DFT results

Crystal	Symmetry	Case	Functional	Calculated band gap E$_{g}$ [eV]	observed
AgZr$_{3}$	Pm-3m, #221	-1.5% biaxial strain in the (001) plane	GGA-PBEsol	0.00	-
NbW2Al6	C222	-	RPBE	0.00	-
HgCdS$_{2}$	P-4m2, #115	+2% uniaxial strain along [110]	GGA-PBEsol	0.15	-
8H-SiC	-	+1.5% biaxial strain in the (0001) plane, other dimensions held	HSE06@PBE	2.66	unstrained SiC (8H, P63mc): band gap = 2.86 eV (indirect, exciton gap)